Calculated properties

| Compound | Case | Method | Remark | log10 of the pseudo-first-order rate constant (s⁻¹) for reaction of a free site with the gas at 1 Torr and 100 °C | log10 of the pseudo-first-order rate constant (s⁻¹) for reaction of a free site with the gas at 1 Torr and 200 °C | log10 of the pseudo-first-order rate constant (s⁻¹) for reaction of a free site with the gas at 1 Torr and 300 °C | log10 of the pseudo-first-order rate constant (s⁻¹) for reaction of a free site with the gas at 1 Torr and 400 °C | log10 surface reaction rate constant (s⁻¹, from the adsorbed state, 100 °C) | log10 surface reaction rate constant (s⁻¹, from the adsorbed state, 200 °C) |
|---|---|---|---|---|---|---|---|---|---|
| α-cristobalite SiO<sub>2</sub>(101) slab with 4.9 single Si–OH groups per square nanometer of surface | reaction O-SiMe2Cl* + H2O → O-SiMe2(OH)* + HCl (co-reactant's ligand exchange; following O-H* + SiMe2Cl2 → O-SiMe2Cl* + HCl; the grafted Si is bonded to one O of the surface), slab area 1.63 nm² per cell | transition-state theory on HSE06-D3(BJ)//r2SCAN+rVV10 | r2SCAN+rVV10 missed its lab check on barriers; a higher saddle may lie on the way | -5.7 | -4.3 | -3.5 | -2.9 | -4.1 | -1.0 |